Calculated properties

Compound, Space group, Method, Result
triclinic CsIn2PuBr6, "P1, No. 1", r²SCAN+U, ΔEf -1.50 eV per atom
tetragonal W5Mo3, "P4/mmm, No. 123", r²SCAN, N(EF) 0.45 per eV per atom
triclinic La7AuBr12, "P-1, No. 2", r²SCAN+rVV10, average volume of lanthanum atoms by Bader partitioning 24.1 Å³; average volume of gold atoms by Bader partitioning 39.1 Å³; average volume of bromine atoms by Bader partitioning 39.7 Å³
Li2AuSn2, I41/amd, r²SCAN, N(EF) 0.27 per eV per atom
tetragonal Ba2Mg4SnGe3, "P-4m2, No. 115", r²SCAN, bare conduction-electron plasma energy Ep 4.22 eV; lowest unscreened intraband plasma energy over electric-field directions 0.46 eV; lowest volume plasmon energy Ep 11.70 eV; total solar absorptance of an opaque surface 50 %; VLT (10 nm film) 27 %; width of the energy range where the principal components of Re ε differ in sign 0.97 eV
YCuIn2, I4/mmm, r²SCAN, second-order elastic constant C11 135 GPa; second-order elastic constant C12 40.9 GPa; second-order elastic constant C13 47.2 GPa; second-order elastic constant C33 106 GPa; second-order elastic constant C44 51.8 GPa; second-order elastic constant C66 39.1 GPa
monoclinic Y2CoPtO6, "P2_1/c, No. 14", r²SCAN+U, convex hull distance ΔE_hull 28 meV atom⁻¹; crystal density 7.58 g/cm^3; E_form (SOC) -2.514 eV per atom
V2Mn3, I4/mmm, r²SCAN, ΔEf -0.19 eV per atom